{"formula": "rhombohedral AlLaO3", "sg": "R-3c, rhombohedral", "case": "V_O–Ca_La complex, charge +1, atom: Ca with 11 O at 2.44 to 2.87 Å and 2 Al at 3.12 to 3.13 Å, part of the defect", "xc": "r2SCAN meta-GGA", "Bader charge of Ca (ground state) [e]": 1.61}
{"formula": "AlAs", "case": "O_As–O_As complex, charge +2, C2v symmetry, local vibrational mode: the 8th highest of 10 found about its light atoms, in a phonon gap", "xc": "r2SCAN meta-GGA", "remark": "further local modes may be missing", "share of the mode's kinetic energy (on an Al 1.94 Å from the defect's O, the highest in share of 4 such)": 0.13, "share of the mode's kinetic energy (on an Al 1.94 Å from the defect's O, the 2nd highest in share of 4 such)": 0.12, "share of the mode's kinetic energy (on an Al 1.94 Å from the defect's O, the 3rd highest in share of 4 such)": 0.12, "share of the mode's kinetic energy (on an Al 1.94 Å from the defect's O, the 4th highest in share of 4 such)": 0.12, "share of the mode's kinetic energy (on one of the defect's two O)": 0.06, "share of the mode's kinetic energy (on the other of the defect's two O)": 0.05}
{"formula": "AlN(10-10) with NH2 and H coadsorbed one per site on all first-layer Al and N atoms respectively", "case": "band of the Al-N stretch of NH bonded to Al and Hf (one mode per cell) at the reacting site after the step N-H* + Hf(NMe2)4 → N-Hf(NMe2)3* + HNMe2, simulation cell of 0.9 nm²", "xc": "DFT (PBEsol)", "remark": "the product may have lower forms", "harmonic wavenumber [cm-1]": 784}
{"formula": "non-crystalline In-Zn oxide of metal composition In:Zn = 1:5", "case": "O atom (bonded to 4 Zn; 2.73 Å from the defect) at interstitial H (charge -1; as H on metal; nearest metals Zn at 1.7 Å, Zn at 1.7 Å, Zn at 2.1 Å, Zn at 2.6 Å and In at 3.1 Å)", "xc": "LAK on r2SCAN geometries", "remark": "such values missed their lab check; a learned potential made the glass; usually not the lowest form at this charge; the sign means little, as η is near 1", "quadrupole coupling C_Q of ¹⁷O [MHz]": -0.99}
{"formula": "β-Ga2O3", "sg": "C2/m", "case": "Se on O's site, charge +2, on the O site with 3 Ga at 1.84 to 1.94 Å, atom: Se with 1 O at 1.86 Å and 3 Ga at 2.35 to 2.68 Å, part of the defect", "xc": "r2SCAN meta-GGA", "Bader charge of Se (ground state) [e]": -0.02}
{"formula": "non-crystalline In-Zn oxide of metal composition In:Zn = 2:1", "case": "O atom (bonded to 3 In and 1 Zn; 3.43 Å from the defect) at an O vacancy holding two H (charge +2; as one H on metal and a hydroxyl; the missing O was bonded to 3 In and 1 Zn; nearest metals In at 2.1 Å, In at 2.1 Å, In at 2.6 Å, Zn at 2.9 Å and In at 3.2 Å)", "xc": "LAK on r2SCAN geometries", "remark": "such values missed their lab check; a learned potential made the glass", "quadrupole coupling C_Q of ¹⁷O [MHz]": 2.74}
{"formula": "amorphous InGaZnO_x (In/Ga/Zn molar ratio 1/4/1)", "case": "Ga atom (bonded to 4 O; 3.99 Å from the defect) at an O vacancy (charge +2; the missing O was bonded to 2 Ga and 1 Zn; nearest metals Ga at 2.1 Å, Ga at 2.4 Å, Ga at 2.8 Å, Ga at 3.0 Å and Zn at 3.2 Å)", "xc": "HSE06 on r2SCAN geometries", "remark": "such values missed their lab check; a learned potential made the glass", "quadrupole coupling C_Q of ⁷¹Ga [MHz]": -17.9}
{"formula": "superlattice of alternating (111) layers of rock-salt SrO and BaO", "case": "period of 2 + 2 cation planes, relaxed to zero stress, R-3m, pseudocubic frame with a ≤ b ≤ c", "xc": "DFT (PBEsol)", "remark": "not checked against measurements", "lattice constant a [Å]": 5.309, "lattice constant b [Å]": 5.309, "lattice constant c [Å]": 5.309, "volume per formula unit [Å³]": 37.41, "largest deviation of a cell angle from 90° [degrees]": 0.2}
{"formula": "gas-phase reaction Hf(CH3O)3Cp + Si(OH)3(Si(OH)3) → Hf(Si(OH)3)(CH3O)2Cp + Si(OH)3(OCH3)", "case": "second reactant: a molecular model of an oxygen vacancy, which is an Si-Si bond; surface modeled: silica", "xc": "r2SCAN-D4 on a saddle from the learned potential OrbMol-v2", "remark": "not checked against measurements; DFT didn't confirm this saddle", "transition-state electronic energy relative to the separated reactants (singlet path, step 2 of 2) [kJ/mol]": -10.2}
{"formula": "(10-10)-oriented β-Si3N4 covered by NH2 and NH species at respective areal densities of 4.5 and 4.5 per nm²", "case": "etch step (*N)2Si(OH)2 + H2O(g) → (*N)Si(OH)3 + *NH (H2O breaking the Si-N back bond; once the site has reacted with 1 H2O), in-plane cell area of 1.32 nm²", "xc": "r2SCAN+rVV10", "remark": "this method missed its lab check on barriers; a lower path may exist", "activation barrier (from the adsorbed state) [eV]": 2.30, "transition-state energy (relative to the separated reactants) [eV]": 1.64, "reverse barrier [eV]": 1.92}
{"formula": "heavily doped AlAs (F-43m) with 1.56% substitution of As by Se ([Se] = 3.4×10²⁰ cm⁻³)", "case": "periodic neutral impurities, r2SCAN lattice of the undoped host, spin-orbit coupling neglected", "xc": "LAK on r2SCAN geometries", "remark": "not checked against measurements", "number of free electrons per dopant": 1}
{"formula": "SiHI2 adsorbed on Si-terminated tetragonal MoSi2(112) precovered with 3.6 (Cp) per nm²", "case": "A = 1.65 nm²", "xc": "RPBE//rev-vdW-DF2", "remark": "the same calculation in rev-vdW-DF2 missed its lab check on clean surfaces; the layer rearranges into a higher form than its reference, and a lower one may exist; an adsorbed state may be short-lived; the search may have missed a lower arrangement of the layer; the clean surface's cell may differ in width", "change in adsorption energy from the clean surface (positive if weaker) [eV]": 2.01}
{"formula": "trigonal Al3Pd2", "sg": "P-3m1, trigonal", "case": "free-standing (10-10) nanofilm (thickness 3 nm), conduction along [1-210] at 300 K, 25 layers of atoms, each face ending in aluminum", "xc": "r2SCAN meta-GGA", "remark": "not checked against measurements", "ballistic conductance per width [G₀/nm]": 18.2, "ballistic conductance per cross-sectional area [×10¹⁵ S/m²]": 0.471, "ratio to the bulk's ballistic conductance per area": 0.875, "ratio to the bulk's conductivity (at the same constant relaxation time)": 0.747}
{"formula": "an extra Zn atom in amorphous TiSi", "case": "relaxed from the largest voids, mean over sites", "xc": "r2SCAN meta-GGA", "remark": "not checked against measurements; a learned potential made the glass", "solution energy (against bulk Zn) [eV]": 0.55}
{"formula": "non-crystalline Ga-Zn oxide of metal composition Ga:Zn = 1:2", "case": "Zn atom (bonded to 4 O; 3.78 Å from the defect) at an O vacancy (charge +2; the missing O was bonded to 2 Ga and 1 Zn; nearest metals Zn at 2.8 Å, Ga at 2.9 Å, Ga at 3.0 Å, Zn at 3.0 Å and Ga at 3.3 Å)", "xc": "HSE06 on r2SCAN geometries", "remark": "such values missed their lab check; a learned potential made the glass; includes a lasting rearrangement of the glass", "quadrupole coupling C_Q of ⁶⁷Zn [MHz]": 27.1}
{"formula": "Si0.5Ge0.5(100)-(2×1), with one Cl on each dimer atom", "case": "etch step Cl(g) → Cl (on its neighbour Si), with none of the surface's bonds parted (the first reaction of Cl• near the Si-Si back bond of (*Ge)(*GeCl)(*Si)SiCl), cell area 1.22 nm²", "xc": "rev-vdW-DF2//r2SCAN+rVV10", "remark": "not checked against measurements; one random arrangement of the alloy; without the halogen atom's spin-orbit coupling", "adsorption energy before reaction (negative if bound) [eV]": -0.43}